Relaxed structures from a DFT study of these cases:
- atomic Cl on the TiN(100) surface; 1.4 Cl atoms/nm²
- subsurface interstitial Cl under the TiN(100) surface; 1.4 Cl atoms/nm²

They can include metastable forms, forms that only their symmetry keeps from distorting, and reference structures, such as a clean host or a free molecule. Many lattices were held, and may come from another functional. Learned potentials proposed many of the starting structures, and made any amorphous part.

A slab (1 Cl, 48 N and 48 Ti atoms), relaxed in rev-vdW-DF2 with the first 32 atoms held:
97
Lattice="8.4645 0 0 0 8.4645 0 0 0 24.1" pbc="T T F"
N 0 0 5.5
Ti 2.116 0 5.5
N 4.232 0 5.5
Ti 6.348 0 5.5
Ti 0 2.116 5.5
N 2.116 2.116 5.5
Ti 4.232 2.116 5.5
N 6.348 2.116 5.5
N 0 4.232 5.5
Ti 2.116 4.232 5.5
N 4.232 4.232 5.5
Ti 6.348 4.232 5.5
Ti 0 6.348 5.5
N 2.116 6.348 5.5
Ti 4.232 6.348 5.5
N 6.348 6.348 5.5
Ti 0 0 7.616
N 2.116 0 7.616
Ti 4.232 0 7.616
N 6.348 0 7.616
N 0 2.116 7.616
Ti 2.116 2.116 7.616
N 4.232 2.116 7.616
Ti 6.348 2.116 7.616
Ti 0 4.232 7.616
N 2.116 4.232 7.616
Ti 4.232 4.232 7.616
N 6.348 4.232 7.616
N 0 6.348 7.616
Ti 2.116 6.348 7.616
N 4.232 6.348 7.616
Ti 6.348 6.348 7.616
N 0 0 9.737
Ti 2.116 0 9.721
N 4.232 0 9.735
Ti 6.348 0 9.721
Ti 0 2.116 9.721
N 2.117 2.117 9.737
Ti 4.232 2.115 9.726
N 6.348 2.117 9.737
N 0 4.232 9.735
Ti 2.115 4.232 9.725
N 4.232 4.232 9.725
Ti 6.349 4.232 9.726
Ti 0 6.348 9.721
N 2.117 6.348 9.737
Ti 4.232 6.349 9.725
N 6.348 6.348 9.737
N 2.117 0 11.812
N 6.348 0 11.812
N 0 2.117 11.812
N 4.232 2.117 11.814
N 2.117 4.232 11.814
Ti 4.232 4.232 11.845
N 6.347 4.232 11.814
N 0 6.348 11.812
N 4.232 6.347 11.814
Ti 0 0 11.869
Ti 4.232 0 11.858
Ti 2.115 2.115 11.863
Ti 6.35 2.115 11.863
Ti 0 4.232 11.858
Ti 2.115 6.35 11.864
Ti 6.349 6.349 11.864
Ti 2.113 0 13.912
Ti 6.352 0 13.912
Ti 0 2.113 13.912
Ti 4.232 2.155 13.913
Ti 2.155 4.232 13.913
Ti 6.31 4.232 13.913
Ti 4.232 6.309 13.913
Ti 0 6.352 13.912
N 0 0 13.969
N 4.232 0 13.965
N 2.116 2.116 13.97
N 6.348 2.116 13.97
N 0 4.232 13.965
N 4.232 4.232 13.996
N 2.116 6.348 13.97
N 6.348 6.348 13.97
Ti 0 0 15.943
Ti 4.232 0 15.931
Ti 2.12 2.119 15.945
Ti 6.345 2.119 15.945
Ti 0 4.232 15.931
Ti 2.119 6.345 15.945
Ti 6.345 6.345 15.945
N 2.118 0 16.101
N 6.347 0 16.101
N 0 2.118 16.101
N 4.232 2.098 16.063
N 2.098 4.232 16.063
N 6.367 4.232 16.063
N 0 6.346 16.101
N 4.232 6.367 16.062
Ti 4.232 4.232 16.166
Cl 4.234 4.23 18.522

A slab (1 Cl, 48 N and 48 Ti atoms), relaxed in rev-vdW-DF2 with the first 32 atoms held:
97
Lattice="8.4645 0 0 0 8.4645 0 0 0 24.1" pbc="T T F"
N 0 0 5.5
Ti 2.116 0 5.5
N 4.232 0 5.5
Ti 6.348 0 5.5
Ti 0 2.116 5.5
N 2.116 2.116 5.5
Ti 4.232 2.116 5.5
N 6.348 2.116 5.5
N 0 4.232 5.5
Ti 2.116 4.232 5.5
N 4.232 4.232 5.5
Ti 6.348 4.232 5.5
Ti 0 6.348 5.5
N 2.116 6.348 5.5
Ti 4.232 6.348 5.5
N 6.348 6.348 5.5
Ti 0 0 7.616
N 2.116 0 7.616
Ti 4.232 0 7.616
N 6.348 0 7.616
N 0 2.116 7.616
Ti 2.116 2.116 7.616
N 4.232 2.116 7.616
Ti 6.348 2.116 7.616
Ti 0 4.232 7.616
N 2.116 4.232 7.616
Ti 4.232 4.232 7.616
N 6.348 4.232 7.616
N 0 6.348 7.616
Ti 2.116 6.348 7.616
N 4.232 6.348 7.616
Ti 6.348 6.348 7.616
N 0.001 0.001 9.677
Ti 2.132 -0.001 9.732
N 4.235 0.002 9.723
Ti 6.338 0.001 9.735
Ti 0 2.125 9.729
N 2.116 2.116 9.743
Ti 4.229 2.125 9.733
N 6.346 2.117 9.731
Ti 2.126 4.233 9.725
N 4.233 4.233 9.741
Ti 6.337 4.231 9.728
N 8.463 4.232 9.746
Ti 0.002 6.339 9.723
N 2.118 6.348 9.749
Ti 4.231 6.342 9.732
N 6.348 6.348 9.742
Ti 0.006 8.463 11.638
N 2.114 0.002 11.849
Ti 4.237 -0.001 11.821
N 4.23 2.123 11.833
Ti 6.357 2.106 11.846
N 2.117 4.232 11.832
N 6.342 4.23 11.837
N 4.235 6.352 11.836
N 6.367 0.001 11.851
Ti 2.1 2.107 11.885
N 8.46 2.108 11.86
Ti 4.232 4.243 11.867
Ti 8.462 4.229 11.861
N 0.002 6.352 11.854
Ti 2.112 6.357 11.899
Ti 6.357 6.356 11.876
Ti 2.361 0.009 13.945
Ti 6.136 0.035 13.949
N 2.088 2.11 13.993
Ti 4.256 2.112 13.951
N 6.341 2.109 14.04
Ti 8.406 2.31 13.973
Ti 2.107 4.242 13.95
Ti 6.338 4.189 13.958
N 8.453 4.22 13.993
N 4.223 4.251 13.985
Ti 0 6.133 13.971
N 6.359 6.342 13.988
N 2.115 6.37 14.019
Ti 4.241 6.381 13.952
N 4.247 0.013 14.05
Cl 0.034 8.455 14.11
Ti 2.092 2.132 15.968
N 4.116 2.239 15.984
Ti 8.442 4.219 16.033
Ti 4.216 4.253 15.97
Ti 6.371 6.336 15.968
Ti 2.134 6.375 16.005
N 6.507 8.356 15.967
N 2.112 4.25 16.139
N 2.118 0.021 16.187
N 6.32 4.212 16.165
N 0.016 6.335 16.221
N 4.257 6.368 16.163
Ti 6.261 2.032 16.338
N 8.44 2.095 16.254
Ti 4.365 0.118 16.423
Ti 0.012 8.449 16.471
N 5.318 1.057 17.699

A slab (1 Cl, 48 N and 48 Ti atoms), relaxed in rev-vdW-DF2 with the first 32 atoms held:
97
Lattice="8.4645 0 0 0 8.4645 0 0 0 24.1" pbc="T T F"
N 0 0 5.5
Ti 2.116 0 5.5
N 4.232 0 5.5
Ti 6.348 0 5.5
Ti 0 2.116 5.5
N 2.116 2.116 5.5
Ti 4.232 2.116 5.5
N 6.348 2.116 5.5
N 0 4.232 5.5
Ti 2.116 4.232 5.5
N 4.232 4.232 5.5
Ti 6.348 4.232 5.5
Ti 0 6.348 5.5
N 2.116 6.348 5.5
Ti 4.232 6.348 5.5
N 6.348 6.348 5.5
Ti 0 0 7.616
N 2.116 0 7.616
Ti 4.232 0 7.616
N 6.348 0 7.616
N 0 2.116 7.616
Ti 2.116 2.116 7.616
N 4.232 2.116 7.616
Ti 6.348 2.116 7.616
Ti 0 4.232 7.616
N 2.116 4.232 7.616
Ti 4.232 4.232 7.616
N 6.348 4.232 7.616
N 0 6.348 7.616
Ti 2.116 6.348 7.616
N 4.232 6.348 7.616
Ti 6.348 6.348 7.616
N 0.005 0.005 9.668
Ti 2.154 0.006 9.729
Ti 6.296 0.051 9.674
Ti 0.006 2.154 9.728
Ti 6.343 4.196 9.728
Ti 0.052 6.296 9.674
Ti 4.196 6.343 9.728
N 6.343 6.343 9.67
N 4.214 0.003 9.766
N 2.118 2.118 9.802
Ti 4.217 2.133 9.787
N 6.346 2.135 9.764
N 0.003 4.214 9.766
Ti 2.133 4.216 9.787
N 4.231 4.231 9.801
N 2.135 6.346 9.764
Ti 0.078 0.079 11.607
N 6.221 0.132 11.582
N 0.132 6.221 11.582
Ti 6.272 6.271 11.607
Ti 4.232 0 11.997
Ti 2.105 2.105 12.026
N 4.222 2.126 11.951
Ti 6.35 2.117 12.007
N 8.46 2.108 11.952
Ti 0 4.232 11.997
N 2.127 4.222 11.951
Ti 4.245 4.245 12.027
N 6.354 4.243 11.956
Ti 2.117 6.35 12.006
N 4.243 6.354 11.956
N 2.107 8.46 11.953
Cl 7.407 7.407 13.112
Ti 4.28 2.069 14.103
Ti 2.069 4.28 14.103
N 2.116 2.116 14.176
N 6.352 2.111 14.199
Ti 8.431 2.103 14.194
N 4.233 4.233 14.175
Ti 6.382 4.247 14.192
N 8.462 4.237 14.2
N 2.111 6.352 14.199
Ti 4.247 6.382 14.192
Ti 2.103 8.431 14.193
N 4.236 8.462 14.2
Ti 6.291 0.055 14.632
Ti 0.056 6.291 14.632
N 0.09 0.089 14.725
N 6.262 6.262 14.728
Ti 2.152 2.152 16.165
Ti 4.196 4.196 16.165
Ti 4.169 0.026 16.275
N 4.216 2.134 16.338
Ti 6.321 2.177 16.275
Ti 0.026 4.17 16.275
N 2.135 4.216 16.338
Ti 2.177 6.32 16.276
N 2.15 0.019 16.474
N 0.019 2.15 16.474
N 6.331 4.197 16.475
N 4.197 6.331 16.475
N 6.321 0.024 16.636
Ti 0.077 0.077 16.556
N 0.024 6.321 16.636
Ti 6.279 6.279 16.559

A slab (1 Cl, 48 N and 48 Ti atoms), relaxed in rev-vdW-DF2 with the first 32 atoms held:
97
Lattice="8.4645 0 0 0 8.4645 0 0 0 24.1" pbc="T T F"
N 0 0 5.5
Ti 2.116 0 5.5
N 4.232 0 5.5
Ti 6.348 0 5.5
Ti 0 2.116 5.5
N 2.116 2.116 5.5
Ti 4.232 2.116 5.5
N 6.348 2.116 5.5
N 0 4.232 5.5
Ti 2.116 4.232 5.5
N 4.232 4.232 5.5
Ti 6.348 4.232 5.5
Ti 0 6.348 5.5
N 2.116 6.348 5.5
Ti 4.232 6.348 5.5
N 6.348 6.348 5.5
Ti 0 0 7.616
N 2.116 0 7.616
Ti 4.232 0 7.616
N 6.348 0 7.616
N 0 2.116 7.616
Ti 2.116 2.116 7.616
N 4.232 2.116 7.616
Ti 6.348 2.116 7.616
Ti 0 4.232 7.616
N 2.116 4.232 7.616
Ti 4.232 4.232 7.616
N 6.348 4.232 7.616
N 0 6.348 7.616
Ti 2.116 6.348 7.616
N 4.232 6.348 7.616
Ti 6.348 6.348 7.616
N 8.461 8.461 9.609
N 2.124 2.124 9.735
Ti 4.245 2.133 9.736
Ti 8.459 2.138 9.719
Ti 2.133 4.245 9.736
Ti 6.337 4.234 9.746
Ti 4.234 6.337 9.746
Ti 8.461 6.316 9.716
Ti 2.138 8.459 9.719
Ti 6.316 8.461 9.716
N 4.23 0.003 9.753
N 6.349 2.116 9.75
N 0.003 4.23 9.753
N 4.234 4.234 9.753
N 2.116 6.349 9.75
N 6.347 6.347 9.754
Ti 0.018 0.018 11.545
Ti 2.113 2.113 11.845
N 4.237 2.126 11.847
N 2.126 4.237 11.847
N 8.461 6.325 11.837
N 6.325 8.461 11.837
N 2.104 0.009 11.876
Ti 4.21 0.008 11.869
N 0.009 2.104 11.876
Ti 6.373 2.091 11.905
Ti 0.008 4.21 11.869
Ti 4.238 4.238 11.899
N 6.353 4.224 11.858
Ti 2.091 6.373 11.905
N 4.224 6.353 11.858
Ti 6.357 6.357 11.91
Cl 8.279 8.279 13.753
N 2.227 2.227 13.928
Ti 6.064 0.028 14.039
Ti 2.182 0.08 14.002
Ti 4.253 2.124 13.978
Ti 0.08 2.182 14.001
N 4.248 4.248 14.018
Ti 6.366 4.201 13.986
Ti 2.124 4.253 13.978
Ti 0.029 6.064 14.039
N 6.341 6.341 14.025
Ti 4.201 6.366 13.986
N 4.125 0.015 14.084
N 6.382 2.086 14.069
N 0.015 4.125 14.084
N 2.086 6.382 14.069
N 0.936 0.937 15.328
Ti 4.263 4.263 15.996
Ti 6.397 6.397 15.995
Ti 6.347 2.081 16.107
Ti 2.16 2.16 16.149
N 6.333 4.26 16.147
Ti 2.081 6.347 16.107
N 4.26 6.333 16.147
N 6.391 0.016 16.206
N 4.238 2.135 16.199
Ti 8.429 4.128 16.18
N 2.135 4.238 16.199
N 0.016 6.391 16.207
Ti 4.128 8.429 16.179
Ti 0.16 0.159 16.781
N 8.292 2.278 16.927
N 2.278 8.291 16.925
